With r2SCAN ΔSCF on r2SCAN+rVV10 geometries, we obtain for an I atom (bonded to 3 Cu of the surface) of adsorbed atomic I on bare Cu(111) surface (coverage 1.14 × 10¹⁴ cm⁻²) (remark: not checked against measurements) a ΔBE(I 3d5/2) vs. I bonded to H in HI(g) (adsorbate-free surface work function Φ added) of -3.31 eV, an I 3d5/2 initial-state shift vs. H-bound I in HI(g), adsorbate-free surface work function added of 0.48 eV and a core-hole screening part of the I 3d5/2 CLS relative to I bonded to H in an isolated HI molecule, with the pre-adsorption surface work function added to the binding energy of -3.79 eV.

Calculations on the Ru_i defect in α-alumina (total spin moment of 1 μB in the +1 charge state and 2 μB in the 0 charge state) with DD-r2SCAN (remark: the spin is unsure) yield a ΔQ (+1/0) of 1.60 amu^½ Å and a ΔR_max between charge states +1 and 0 of 0.14 Å.

With ωB97M-V//ωB97X-D3(BJ), we obtain for the reaction SiHCl2(g) → SiHCl(g) + Cl(g) (remark: not checked against measurements) a ΔE_diss(0 K) of 3.25 eV.

With B3LYP-D4/C-PCM, we obtain for the second intermediate in the aqueous cleavage of the Si-O bond of SiF3-OGe(OH)3 (a cluster model of SiGe's oxide) by HF (3 further explicit waters, etchant at 1 mol/L, associative path; at this point: adduct) a Si–O distance to the leaving group of 1.800 Å.

Calculations on decomposition of surface-bound cyclo[CH(SiH3)CHCHCHCH] to surface cyclopentadienyl and surface SiH3 on NiSi2(111) terminated by Si with optB88-vdW//rev-vdW-DF2 (remark: the same calculation in rev-vdW-DF2 missed its lab check) yield an energy barrier for the surface reaction from the adsorbed initial state of 1.39 eV and an ETS relative to the gas-phase reactant of 0.02 eV.

Calculations on SiMeCl3 adsorbed on bare Ru(0001) (coverage 0.99 per nm², reacted: split into SiCH3Cl2 (on Ru) and Cl (on Ru), 1 Si-Cl bond opened) with r2SCAN+rVV10 (remark: this method missed its lab check; other products may be lower) yield a reactive adsorption energy relative to the gas-phase molecule (negative = exothermic) of -3.14 eV.

Calculations on SiHCH3/t-WSi2(112) (Si-terminated) with rev-vdW-DF2 yield a net QTAIM charge on the adsorbate of 0.25 e, an adsorbate-induced work function change, one adsorbate per 1.24 nm² of -0.17 eV and a highest harmonic vibrational frequency of the adsorbate of 3016 1/cm.

Calculations on the gas-phase dissociative electron attachment e⁻ + IrCp(chd) → IrCp⁻ + chd (chd: 1,3-cyclohexadiene) with PBE0-D3(BJ)//ωB97X-D3(BJ) (remark: not checked against measurements) yield a thermodynamic threshold (T = 0 K) of 3.80 eV.

With collision-limit rate theory on PBE0-D3(BJ)//ωB97X-D3(BJ), we obtain for the homogeneous gas reaction in which Nb(CH3)3Cl2 and BH3 swap ligands to yield NbH(CH3)3Cl and BH2Cl (remark: not checked against measurements; no saddle was found, and the real rate may be far lower; the pair may be trapped as a complex) a log10 rate constant (upper bound, cm3 molecule-1 s-1, 100 °C, high-P limit) of -16.9, a log10 rate constant (upper bound, cm3 molecule-1 s-1, 200 °C, high-P limit) of -14.9, a log10 rate constant (upper bound, cm3 molecule-1 s-1, 300 °C, high-P limit) of -13.6 and a log10 rate constant (upper bound, cm3 molecule-1 s-1, 400 °C, high-P limit) of -12.6.

With optB88-vdW//rev-vdW-DF2, we obtain for BOCH(CH2N(CH3)2)(CH3) adsorbed on the Ni(111) surface (remark: the same calculation in rev-vdW-DF2 missed its lab check) a formation energy against BH3(g), H2O(g), CH4(g), NH3(g) and H2(g) of 1.08 eV.

With r2SCAN, we obtain for the fcc Al(111) / Al-terminated θ-CuAl2(110) junction (from bottom to top, 3:1 cell coincidence, strain no more than 1%, close-packed rows aligned) (remark: an idealized interface) an interlayer separation at the Al/CuAl2 interface, Al underneath of 1.24 Å, a shortest Al-Al distance (between the lower Al and the upper CuAl2) of 3.03 Å and a shortest Al-Cu distance between the lower Al and the upper CuAl2 of 2.50 Å.

With transition-state theory with Eckart tunneling on PW6B95-D3(BJ)//ωB97X-D3(BJ), we obtain for the gas-phase oxidative addition RhCp + H2O → RhHCp(OH) (remark: the same calculation in ωB97M-V missed its lab check on rates; needs a change of spin, so may be far slower; may be far slower at low pressure) a log10 of the high-pressure rate constant k∞ (cm³ molecule⁻¹ s⁻¹) on the singlet potential energy surface at T = 100 °C of -18.0, a log10 of the high-pressure rate constant k∞ (cm³ molecule⁻¹ s⁻¹) on the singlet potential energy surface at T = 200 °C of -17.0, a log10 of the high-pressure rate constant k∞ (cm³ molecule⁻¹ s⁻¹) on the singlet potential energy surface at T = 300 °C of -16.3 and a log10 of the high-pressure rate constant k∞ (cm³ molecule⁻¹ s⁻¹) on the singlet potential energy surface at T = 400 °C of -15.8.

Calculations on gaseous Si(NH3) (name: amminesilicon) with r2SCAN-D4//ωB97X-D3(BJ) (remark: the singlet is spin-contaminated, so the true gap is probably about twice this) yield a ΔE(triplet → singlet) excluding zero-point energy of 0.22 eV.

Calculations on the Σ59 (553)[1-10] symmetric tilt grain boundary in fcc Ag with r2SCAN (remark: this method missed its lab check) yield a GB energy of 0.473 J/m^2 and a Vxs/A of 0.32 Å.

Calculations on interstitial H atom in the vicinity of the a-HfO2/a-InGa3Zn2O8 interface (3.3 Å deep in the amorphous InGa3Zn2O8 measured from interface #2, number of O bonds 1 for charge +1 e and 1 for charge -1 e) with HSE06 (remark: one site in one model; the H stays a proton, with its electrons on the stack's own atoms; a charge may be bound only by the small cell; this method missed its lab check) yield an isotropic Zn-67 hyperfine coupling constant of the atom with the largest spin density, charge state 0 of 325.4 MHz.

Calculations on Al on Zr's site next to C on O's site in HfZrO4 (space group Pc) (polar orthorhombic phase, Hf and Zr in alternate (001) planes, charge +3, on the O site with 2 Zr at 2.04 to 2.16 Å and 1 Hf at 2.13 Å, atom: O with 1 C at 1.29 Å, 1 Zr at 2.17 Å and 1 Hf at 2.46 Å, 1.3 Å from the defect) with r2SCAN yield a net Bader charge on O in the ground state of -1.28 e and a change in O Bader charge relative to the perfect crystal of 0.04 e.

Calculations on an O atom (bonded to 3 In and 1 Zn at 2.09 to 2.35 Å) in amorphous InGaZnO4 cooled from the melt at 270 K/ps (defect-free, melt-quenched sample 5) with r2SCAN with semicore states (remark: such values missed their lab check; a learned potential made the glass) yield a ¹⁷O quadrupole coupling C_Q (eQV_zz/h) of -3.57 MHz.

Calculations on a Zn atom (bonded to 4 O at 1.91 to 2.05 Å) in amorphous 4:2:3 indium-gallium-zinc oxide (defect-free, melt-quenched sample 1) with HSE06 on r2SCAN geometries (remark: such values missed their lab check; a learned potential made the glass) yield a ⁶⁷Zn quadrupolar coupling constant C_Q of -13.5 MHz.

With scalar-relativistic Hartree-Fock, we obtain for an isolated pair of neutral Al and Cd atoms (lowest electronic state found, relative to the separate atoms) (remark: not checked against measurements) an energy relative to the separated atoms at R = 1.8 Å of 5.573 eV, an energy relative to the separated atoms at R = 2 Å of 3.020 eV, an energy relative to the separated atoms at R = 2.2 Å of 1.514 eV, an energy relative to the separated atoms at R = 2.4 Å of 0.729 eV and an energy relative to the separated atoms at R = 2.6 Å of 0.345 eV.

Calculations on the splitting of CH2CH* into CH2* and CH* on the TaSi2(10-12) surface with silicon as the outermost layer with rev-vdW-DF2 (remark: this method missed its lab check) yield an energy barrier for the surface reaction from the adsorbed initial state of 0.71 eV.

With rev-vdW-DF2, we obtain for TiCl2 adsorbed on Si-terminated C54-TiSi2(111) (remark: some starts fell apart, so it may be short-lived) a minimum adsorbate–surface Ti–Si distance of 2.64 Å, a minimum Ti(ads)-Ti(surf) bond distance of 2.77 Å, a minimum adsorbate–surface Cl–Ti distance of 2.72 Å and a longest intra-adsorbate Ti-Cl bond length of 2.38 Å.

Calculations on the K_i defect in gallium arsenide with DD-RSH-CAM (remark: a lower state may be missing; this method missed its lab check) yield a maximum stable charge state, q_max of 1 e and a lowest stable charge state of 0.00 e.

With PBEsol, we obtain for a nearest-neighbor W_Ti–V_Ti pair in titanium nitride (most stable configuration on the diffusion path) (remark: a rival form or path lies close; not checked against measurements) a defect relaxation volume of -2.2 Å³.

Calculations on a free-standing 0.56 nm diameter [100] nanowire of MoSi2 (space group I4/mmm) (6 atoms per repeat, as Mo2Si4, 300 K, current along the wire) with PBEsol on rescaled r2SCAN geometries (remark: not checked against measurements; partly reconstructed from the ideal cut; very sensitive to the Fermi level) yield a G_ball of 1.25 G₀, a ballistic Landauer conductance per cross-sectional area G/A of 0.390 ×10¹⁵ S/m², a specific ballistic conductance (G/A) divided by its bulk value of 3.31 and a conductivity ratio σ/σ_bulk assuming equal, constant relaxation times of 2.25.